Computed values

With r²SCAN, we obtain for an O atom (bonded to 2 Ga and 1 Zn; 3.64 Å from the defect) at interstitial H (charge -1; as H on metal; nearest metals Zn at 1.6 Å, Zn at 1.7 Å, In at 2.3 Å, Ga at 3.3 Å and Zn at 3.5 Å) in low-density amorphous InGaZnO₄ (5.53 g/cm³) (remark: not checked against measurements; a learned potential made the glass; usually not the lowest form at this charge; without the cell's charged background, about 0.2 eV higher per unit of positive charge; with the core hole its sign may differ) an initial-state O 1s binding-energy shift (relative to its element's mean in the defect-free film) of 0.31 eV and an initial-state O 1s binding-energy shift (relative to the same atom without the defect) of 0.00 eV.

Calculations on an O atom (of a hydroxyl; neighbours Ga at 1.95 Å (which has 4 O), Zn at 2.01 Å (4 O), In at 2.35 Å (5 O); H at 0.981 Å; 0.98 Å from the defect) at interstitial H (charge +1; as a hydroxyl; nearest metals Ga at 2.5 Å, Zn at 2.6 Å, Zn at 2.6 Å, Ga at 2.7 Å and In at 2.7 Å) in amorphous In-Ga-Zn oxide (In:Ga:Zn = 1:1:2) with r²SCAN (remark: not checked against measurements; a learned potential made the glass; without the cell's charged background, about 0.2 eV higher per unit of positive charge; with the core hole its sign may differ) yield an initial-state O 1s binding-energy shift (relative to its element's mean in the defect-free film) of 1.04 eV and an initial-state O 1s binding-energy shift (relative to the same atom without the defect) of 1.80 eV.